Task: estimate the r2SCAN, of the electrons alone, at long wavelengths result for SrMg2Se3 in Cmc21.
Answer: refractive index 2.027 and birefringence 0.049

Task: estimate the r2SCAN+D4 result for Th2AsO5F in P-1, No. 2.
Answer: lowest optical vibration at Γ 65 cm⁻¹, highest vibration at Γ, with the longitudinal shift 778 cm⁻¹ and least principal static permittivity 7.03